Simulation summary

Compound & Symmetry & Method & Remark & Energy of mixing from W4S5Te3 and Nb4S5Te3 in the Cm structure [meV/atom] \\
\hline
NbW$_3$S$_5$Te$_3$ & #8 & r²SCAN+D3(BJ) & doubtful: it includes the strain energy of another functional's geometry & 8.618 \\